Calculated properties

| Crystal | Space group | Functional | Average volume per atom [Å^3/atom] |
|---|---|---|---|
| ordered Cd0.5Zn0.5O | I-42d | HSE | 13.9 |
| In4Sn | R-3m | r2SCAN+rVV10 | 26.0 |